Simulation summary

[r²SCAN] MgFe2PdO6 (magnesium iron palladium oxide) (#146): magnetic moment = 0.00 μB per atom
[r2SCAN (on a learned potential's structures, which DFT didn't relax again where its forces were small, with any size correction from that potential's own relaxations)] FeIrO4 (I41md): migration barrier for O by vacancies in all three directions = 1.04 eV